Computed values

Formula & Space group & System & Method & Remark & Result \\
\hline
tricarbonyl(1,3-cyclohexadiene)ruthenium adsorbed on bare Cu(111) & - & coverage 1.14 per nm², reacted: split into RuC8H8O2 (on Cu) and CO (on Cu), 1 Ru-C bond opened & rev-vdW-DF2 & the same calculation in r2SCAN+rVV10 missed its lab check; other products may be lower & reactive adsorption energy from the gas (negative if exothermic) -1.37 eV \\
TaSe$_3$ & P2$_1$/m & at the r2SCAN equilibrium geometry, lattice constants ordered b < a < c & PBEsol + Boltzmann transport with a constant mean free path & the same calculation in r2SCAN missed its lab check; without dispersion, so weakly bound layers or chains may lie too far apart; the mean Hall coefficient's sign depends on the scattering that is assumed; so anisotropic that a polycrystal's value can lie far from the mean & Hall carrier concentration n$_H$ at 295 K (from the magnitude of the mean R$_H$) 0.142 ×10²² cm⁻³; Hall mobility per nm of mean free path at 295 K 4.60 cm2/V·s \\
gaseous NbCl3 & - & name: niobium trichloride & ωB97M-V//ωB97X-D3(BJ) & the singlet is spin-contaminated, so the true gap may differ much & singlet–triplet splitting ΔE$_{ST}$ (singlet minus triplet, no ZPE) 0.17 eV \\
CaTiO$_3$ (perovskite) with vacancy concentrations of 1/8 V_Ti and 2/8 V_O per formula unit & - & stress-free P1 cell, most stable ordering found, pseudocubic frame with a ≤ b ≤ c & DFT (PBEsol) & the same calculation in r2SCAN+rVV10 missed its lab check; the cell is polar, so this may be a frozen ferroelectric's response & frequency of the soft mode polarized along a 83 cm⁻¹; soft-mode frequency (E ∥ b) 83 cm⁻¹; wavenumber of the soft transverse optical phonon polarised along c 103 cm⁻¹; fractional soft-mode contribution to ε$_{ion}$ along a 0.13; fraction of the b-axis ionic permittivity due to the soft mode 0.16; relative weight of the soft mode in the phonon part of the permittivity (E ∥ c) 0.30 \\
gas-phase ligand exchange Mo(CH2CHCH2)Cp(CO)2 + AlH3 → MoH(CH2CHCH2)(CO)2 + AlH2Cp & - & - & transition-state theory with Eckart tunneling on r2SCAN-D4//ωB97X-D3(BJ) & not checked against measurements; in ωB97M-V at 300 °C it's limited by the products' separation, so only an upper bound & log10(k$_∞$/cm³ molecule⁻¹ s⁻¹) at 100 °C -32.9; log10(k$_∞$/cm³ molecule⁻¹ s⁻¹) at 200 °C -27.2; log10(k$_∞$/cm³ molecule⁻¹ s⁻¹) at 300 °C -23.5; log10(k$_∞$/cm³ molecule⁻¹ s⁻¹) at 400 °C -20.9 \\
H at an interstitial site in amorphous In-Ga-Zn oxide (In:Ga:Zn = 2:2:1 at. ratio) & - & mean over 4 sites with 1 In + 1 Ga around the site, Fermi level at the conduction band minimum, against ½H2 & HSE06 hybrid DFT & a learned potential made the glass; not checked against measurements & formation energy E$_{form}$ at net charge -1, using only hydride-type structures at net charge -1 1.48 eV \\
vapor-phase oxidative addition (OA) step Pt(CH$_3$)$_2$ + SiH$_2$Cl$_2$ → Pt(SiH$_2$Cl)(CH$_3$)$_2$Cl & - & - & ωB97X-D3(BJ) & - & singlet TS entropy with respect to the isolated reactants (step 2 of 2, 298 K, 1 bar) -173.5 J/(mol K); ΔZPE‡ relative to separated reactants (singlet path, step 2 of 2) 5.2 kJ mol⁻¹ \\
Cl⁻ + SnBr$_2$⁺ ion-pair channel of gas-phase SnClBr$_2$ under electron impact & - & - & B2GP-PLYP-D3(BJ)//ωB97X-D3(BJ) & not checked against measurements & E$_{th}$ (thermochemical, 0 K) 7.82 eV \\
the second intermediate in the aqueous cleavage of the Ge-O bond of GeCl2(OH)-OGeH3 (a cluster model of GeO2) by HF with H3O⁺ & - & 3 further explicit waters, etchant at 1 mol/L, its parts already together, associative path; at this point: adduct & ωB97M-V/SMD//B3LYP-D4 & - & Wiberg bond index of the Ge–O bond to the leaving group 0.46; IAO charge on the central Ge atom 1.46 e; IAO charge q(O) of the leaving atom -0.79 e; Wiberg bond index (WBI) for the new Ge-F bond 0.49 \\
gas-phase reaction [Al(OSiMe3)3]2 → 2 Al(OSiMe3)3 & - & - & r2SCAN-D4//PBE0-D3(BJ) & not checked against measurements & dissociation enthalpy at 298 K 299.0 kJ mol⁻¹ \\
otherwise H-passivated Si(001)-2×1 surface with rebonded SB steps & - & reaction AsH3(g) → AsH2* + H* (dissociative adsorption) at two neighbouring rebonded atoms at a step's foot (bare Si and bare Si), in-plane supercell area 4.73 nm² & r2SCAN+rVV10 & - & As–Si distance for the bond formed in the reaction, in the product 2.38 angstrom; H–Si distance for the bond formed in the reaction, in the product 1.49 angstrom \\
C$_2$H$_5$/Ru(0001) & - & slab cell with a surface area of 1.02 nm² & rev-vdW-DF2 & - & E$_f$ per adsorbate at 7.9 nm⁻² (average, referenced to CH$_4$(g) and H$_2$(g)) 1.20 eV; E$_f$ per adsorbate at 8.8 nm⁻² (average, referenced to CH$_4$(g) and H$_2$(g)) 1.44 eV \\
AlCu (001) surface & C2/m & outer planes as cut: Al/Al/Al/Cu at depths of 0.0/0.2/0.4/1.7 Å, axes: 12.1 × 4.1 × 6.9 Å & optB88-vdW//rev-vdW-DF2 & not checked against measurements & surface formation energy (at mid-range chemical potentials) 1.39 J m-2 \\
amorphous HfO$_2$ with 6.7 OH per 100 Å² of surface & - & tetrakis(tert-butoxo)hafnium adsorbed on a full inhibitor layer of bis(dimethylamino)dimethylsilane (bound by SiMe2(NMe2)2 + H* → SiC4H12N* + C2H7N; 1.7 per nm²), at a gas pressure of 10 Pa, in a 1.19 nm² simulation cell & transition-state theory on HSE06-D3(BJ)//r2SCAN+rVV10 & not checked against measurements; crowded by its periodic images; one patch of a glass that a learned potential made; with estimated vibrations & log10 of the equilibrium fractional coverage of the molecular (non-dissociated) precursor state at 250 °C, ignoring its reactions -5.6 \\
Zn$_2$AuAg & Fm$\bar{3}$m & - & RPBE & not checked against measurements & λ$_{ep}$ 0.538; transport electron-phonon coupling constant λ$_{tr}$ 0.580; logarithmic average phonon frequency ω$_{log}$ 6.50 meV \\
gaseous Ir(C2H4)2 & - & name: bis(ethylene)iridium & ωB97X-D3(BJ) & - & zero-point energy correction 2.926 eV \\
polar orthorhombic (Pca21) ZrO2 with Sr on 3.12% of the cation sites and compensating vacancies on 1.56% of the O sites & - & (001) film at 0% biaxial strain, one quasi-random Zr31SrO63 cell, uniform polarization reversal with the polar and spacer layers swapping roles & HSE06 on r2SCAN+rVV10 geometries & - & calculated bandgap (at the transition state) 5.28 eV \\
decomposition of surface-bound Ir(CH$_2$CHCH$_2$)$_2$ to surface-bound Ir(CH$_2$CHCH$_2$)(CH$_2$CCH$_2$) and hydrogen adatom on Ir(211) & - & - & RPBE//rev-vdW-DF2 & - & activation barrier relative to the adsorbed reactant 0.58 eV \\
adsorbed Rh(CO) on Rh(111) & - & - & rev-vdW-DF2 & - & q$_{ads}$ (Bader) -0.11 e; ΔWF on adsorption, 1.01 nm² per adsorbate -0.10 eV; top harmonic vibrational frequency of the adsorbed species 1788 cm⁻¹ \\
one aluminum adatom on unsupported graphene with a 555–777 reconstructed divacancy & - & adatom at its adsorption site, supercell with 70 sheet atoms & r2SCAN+rVV10 & - & WF, atom side 4.69 eV \\
amorphous SiO$_2$ with 4.1 OH per 100 Å² of surface & - & reaction Mo(CO)6 → Mo(CO)5* + CO at a full inhibitor layer of (dimethylamino)trimethylsilane (bound by SiMe3(NMe2) + H* → SiC3H9* + C2H7N; 2.8 per nm²), in-plane cell area 1.45 nm² & HSE06-D3(BJ)//r2SCAN+rVV10 & not checked against measurements; one patch of a glass that a learned potential made; the slab has a lower form & apparent activation energy relative to the separated reactants 1.59 eV; activation energy from the adsorbed state 2.21 eV; increase in TS energy caused by the inhibitor, relative to the uninhibited surface, each at its best site 1.34 eV; ΔE, separated reactants → adsorbed products 1.07 eV; reaction energy between isolated reactants and isolated products 1.09 eV \\
amorphous InGaO_x (In/Ga = 1/5) & - & Ga atom (bonded to 4 O at 1.82 to 1.85 Å) (the lower in coupling of 2 such), defect-free quenched configuration #2 & LAK on r2SCAN geometries & such values missed their lab check; a learned potential made the glass & nuclear quadrupole coupling constant C_Q of ⁷¹Ga -9.5 MHz \\
isolated neutral Kr–Pd atom pair & - & zero of energy at infinitely separated atoms, lowest electronic state obtained & scalar-relativistic LDA & not checked against measurements & pair interaction energy at an interatomic distance of 0.3 Å 10005.9 eV; pair interaction energy at an interatomic distance of 0.35 Å 6747.9 eV; pair interaction energy at an interatomic distance of 0.4 Å 4786.7 eV; pair interaction energy at an interatomic distance of 0.45 Å 3384.0 eV; pair interaction energy at an interatomic distance of 0.5 Å 2419.1 eV; pair interaction energy at an interatomic distance of 0.6 Å 1342.9 eV \\
the reaction CHCHCHCHCC* → CCHCHCHCC* + H* on Si-terminated tetragonal WSi2(112) & - & - & rev-vdW-DF2 & not checked against measurements; the surface itself rearranges & energy change of the surface reaction, each species adsorbed on its own -0.10 eV \\
the gas-phase dissociation CH2NHMe⁺ → CH2=NH⁺ + CH3 & - & parent molecule: methylaminomethyl radical & ωB97M-V//ωB97X-D3(BJ) & not checked against measurements & 0 K dissociation energy 4.89 eV \\
gaseous TeCl(NiPr2) & - & - & PBE0-D3(BJ) & - & Te-L bond length (L bound through Cl) 2.395 angstrom; Te-L bond length (L bound through N) 1.955 angstrom; intrinsic atomic orbital charge on the central Te 0.58 e; Bader charge of the central Te atom 0.89 e \\
wurtzite Al$_{0.75}$Y$_{0.25}$N(0001) film sandwiched between two Cu(111) electrodes under short-circuit boundary conditions & - & 8 cation layers thick, ordered alloy with minority cations in zigzag chains, fcc Cu strained to match the film, abrupt interfaces, single domain & LDA on r2SCAN+rVV10 geometries & not checked against measurements & normal component of the electric field within the film (negative if directed against the polarisation) 0.3 MV/cm \\
otherwise clean Ge(001)-2×1 & - & reaction Cl* + H* → HCl(g) (recombinative desorption) at the two atoms of one dimer (Ge-Cl and Ge-H), 2.56 nm² cell & transition-state theory on rev-vdW-DF2//r2SCAN+rVV10 & r2SCAN+rVV10 missed its lab check on barriers; the products lie above the transition state & common logarithm of the reaction rate constant over the barrier (s⁻¹) at T = 300 °C 1.3; common logarithm of the reaction rate constant over the barrier (s⁻¹) at T = 400 °C 3.1; common logarithm of the reaction rate constant over the barrier (s⁻¹) at T = 500 °C 4.4 \\
O$_2$ adsorbate on a clean RuO$_2$(110) substrate & - & molecularly adsorbed at 0.85 per nm² & vdW-DF2 & - & shortest bond from adsorbate O to surface Ru 2.08 angstrom \\
bixbyite In2O3 & Ia-3 & Br on O's site, charge +1, atom: In with 5 O at 2.06 to 2.22 Å and 1 Br at 2.57 Å, 2.6 Å from the defect & r2SCAN meta-GGA & - & QTAIM atomic charge of In in the ground state 1.87 e; change in In Bader charge relative to the perfect crystal -0.07 e \\
HfSi$_2$ & Cmcm & complex of one Si atom on an Hf site and one Hf vacancy & r2SCAN meta-GGA & not checked against measurements; a lower path may exist & activation volume for migration along the a axis 11.6 Å^3; harmonic transition state theory (hTST) attempt frequency for jumps along a 4.3 THz; magnitude of the imaginary frequency at the saddle point for migration along a 0.8 THz \\
gas-phase dissociative ionization e⁻ + InCl(NMe2)2 → In(NMe2)2 + Cl⁺ + 2 e⁻ & - & - & ωB97M-V//ωB97X-D3(BJ) & not checked against measurements & E$_{th}$ (thermochemical, 0 K) 17.07 eV \\